DFT results

pristine (110) face of RuO₂, ordered monolayer of the amine C12H27N (R-NH2 → RNH2*, R = dodecyl)
functional: rev-vdW-DF2
remark: not checked against measurements; r2SCAN+rVV10's magnetism here may be an artefact; a small difference, which magnifies errors; at one density or more, without spin, though the layer may be magnetic
differential reaction energy per molecule from 2.55 to 3.40 molecules/nm² (negative = favorable): -2.2 eV

bare Pt(111), ordered monolayer of the carboxylic acid C5H10O2 (R-COOH → RCOO* + ½ H2, R = butyl)
functional: r2SCAN+rVV10 on rev-vdW-DF2 geometries
remark: not checked against measurements; a small difference, which magnifies errors
differential reaction energy per molecule from 3.75 to 4.28 molecules/nm² (negative = favorable): -1.2 eV
differential reaction energy per molecule from 4.28 to 5.00 molecules/nm² (negative = favorable): 0.2 eV

clean iridium (111) surface, ordered monolayer of the alkyne C20H38 (R-C≡CH → RCC* + ½ H2, R = octadecyl)
functional: rev-vdW-DF2
remark: not checked against measurements; a thicker slab probably binds a little more strongly; a small difference, which magnifies errors
differential reaction energy per molecule from 3.93 to 4.49 molecules/nm² (negative = favorable): -2.1 eV
differential reaction energy per molecule from 4.49 to 5.24 molecules/nm² (negative = favorable): -1.5 eV

bare AlN(10-10), ordered monolayer of the phosphonic acid C12H24F3O3P (R-PO(OH)2 → RPO3H* + H*, R = 12,12,12-trifluorododecyl, H* on a surface anion)
functional: BEEF-vdW on rev-vdW-DF2 geometries
remark: not checked against measurements; a small difference, which magnifies errors; at one density or more, protons moved, so the layer isn't quite the equation's product
differential reaction energy per molecule from 2.59 to 3.24 molecules/nm² (negative = favorable): -7.7 eV

pristine (100) face of MgO, ordered monolayer of the phosphonic acid C8H19O3P (R-PO(OH)2 → RPO3H* + H*, R = octyl, H* on a surface anion)
functional: rev-vdW-DF2
remark: not checked against measurements; a small difference, which magnifies errors
differential reaction energy per molecule from 3.25 to 3.79 molecules/nm² (negative = favorable): -2.6 eV

bare Ni(111), ordered monolayer of the carboxylic acid C13H26O2 (R-COOH → RCOO* + ½ H2, R = dodecyl)
functional: r2SCAN+rVV10 on rev-vdW-DF2 geometries
remark: not checked against measurements; a small difference, which magnifies errors
differential reaction energy per molecule from 3.85 to 4.81 molecules/nm² (negative = favorable): -2.1 eV
differential reaction energy per molecule from 4.81 to 5.50 molecules/nm² (negative = favorable): -2.0 eV

bare Ta(110), ordered monolayer of the thiol C12H23F3S (R-SH → RS* + ½ H2, R = 12,12,12-trifluorododecyl)
functional: BEEF-vdW on rev-vdW-DF2 geometries
remark: not checked against measurements; a small difference, which magnifies errors
differential reaction energy per molecule from 3.26 to 3.72 molecules/nm² (negative = favorable): -2.2 eV
differential reaction energy per molecule from 3.72 to 4.35 molecules/nm² (negative = favorable): -2.9 eV

clean rutile GeO₂(110), ordered monolayer of the amine C8H19N (R-NH2 → RNH2*, R = octyl)
functional: BEEF-vdW on rev-vdW-DF2 geometries
remark: not checked against measurements; sensitive to the slab's thickness; a small difference, which magnifies errors; at one density or more, not every molecule is bonded to the surface
differential reaction energy per molecule from 3.74 to 4.20 molecules/nm² (negative = favorable): -2.0 eV

clean rutile SnO₂(110), ordered monolayer of the phosphonic acid C11H26NO3P (R-PO(OH)2 → RPO3H* + H*, R = 11-aminoundecyl, H* on a surface anion)
functional: r2SCAN+rVV10 on rev-vdW-DF2 geometries
remark: not checked against measurements; sensitive to the slab's thickness; a small difference, which magnifies errors; at one density or more, a proton has passed between the heads, so the equation gives their average form; at one density or more, protons moved, so the layer isn't quite the equation's product
differential reaction energy per molecule from 2.33 to 3.11 molecules/nm² (negative = favorable): -3.3 eV

clean rhodium (111) surface, ordered monolayer of the carboxylic acid C7H5F9O2 (R-COOH → RCOO* + ½ H2, R = 1H,1H,2H,2H-perfluorohexyl)
functional: optB88-vdW on rev-vdW-DF2 geometries
remark: not checked against measurements; a small difference, which magnifies errors
differential reaction energy per molecule from 2.30 to 2.68 molecules/nm² (negative = favorable): -1.9 eV
differential reaction energy per molecule from 2.68 to 3.22 molecules/nm² (negative = favorable): -1.7 eV

bare Pd(111), ordered monolayer of the amine C12H27N (R-NH2 → RNH2*, R = dodecyl)
functional: rev-vdW-DF2
remark: not checked against measurements; r2SCAN+rVV10's magnetism here may be an artefact; a small difference, which magnifies errors
differential reaction energy per molecule from 3.81 to 4.36 molecules/nm² (negative = favorable): -0.9 eV
differential reaction energy per molecule from 4.36 to 5.09 molecules/nm² (negative = favorable): -1.0 eV